At the the free ion's multiplets level, UAsS [P4/nmm, no. 129] shows a 300 K effective moment of the f-block ion in the free-ion limit of 3.8 Bohr magnetons.

At the the free ion's multiplets level, Eu2Ti2O7 [C2/m] shows a 300 K effective moment of the f-block ion in the free-ion limit of 3.1 Bohr magnetons.

At the the free ion's multiplets level, KEuTi2O6 [Cm, no. 8] shows a 300 K effective moment of the f-block ion in the free-ion limit of 3.1 Bohr magnetons.

At the the free ion's multiplets level, YbBiO4 [P2/c, no. 13] shows a 300 K effective moment of the f-block ion in the free-ion limit of 4.5 Bohr magnetons.

According to the free ion's multiplets, LaEuO2Se [Cmcm] has a 300 K effective moment of the f-block ion in the free-ion limit of 3.1 Bohr magnetons.

At the the free ion's multiplets level, Na5EuO4 [P-42m] shows a 300 K effective moment of the f-block ion in the free-ion limit of 3.1 Bohr magnetons.

At the the free ion's multiplets level, Eu2TiO4 [I4/mmm, no. 139] shows a 300 K effective moment of the f-block ion in the free-ion limit of 7.9 Bohr magnetons.

According to the free ion's multiplets, Eu2TiO5 [P2_1/m, no. 11] has a 300 K effective moment of the f-block ion in the free-ion limit of 3.1 Bohr magnetons.

At the the free ion's multiplets level, Sm2Bi [I4/mmm, no. 139] shows a 300 K effective moment of the f-block ion in the free-ion limit of 1.6 Bohr magnetons.

At the the free ion's multiplets level, Sm7Tl6Si2 [Cmmm] shows a 300 K effective moment of the f-block ion in the free-ion limit of 1.6 Bohr magnetons.

At the the free ion's multiplets level, UWC2 [Pnma, no. 62] shows a 300 K effective moment of the f-block ion in the free-ion limit of 3.7 Bohr magnetons.

At the the free ion's multiplets level, SmGa2Al2 [I4/mmm, no. 139] shows a 300 K effective moment of the f-block ion in the free-ion limit of 1.6 Bohr magnetons.

At the the free ion's multiplets level, Ra3Pr4O9 [R3] shows a 300 K effective moment of the f-block ion in the free-ion limit of 3.6 Bohr magnetons.

At the the free ion's multiplets level, Ba3Tm2S6 [R-3c, no. 167] shows a 300 K effective moment of the f-block ion in the free-ion limit of 7.6 Bohr magnetons.

At the the free ion's multiplets level, Sm3CBi [Cmcm, no. 63] shows a 300 K effective moment of the f-block ion in the free-ion limit of 1.6 Bohr magnetons.

At the the free ion's multiplets level, SmMgCu [P-62m] shows a 300 K effective moment of the f-block ion in the free-ion limit of 1.6 Bohr magnetons.